DFT results

formula, space group, case, method, result
HgIr2S4, Fd-3m, 193Ir Mössbauer spectrum, r2SCAN, ΔEQ(Ir) -1.98 mm/s; Vzz at the Ir nucleus -12.9 ×10²¹ V/m²; iridium electric field gradient (EFG) asymmetry parameter 0.00
Mg2PdAu, P4/mmm, 197Au Mössbauer spectrum, r2SCAN, ΔEQ(Au) 0.97 mm/s; Vzz at the Au nucleus 9.12 ×10²¹ V/m²; gold electric field gradient (EFG) asymmetry parameter 0.00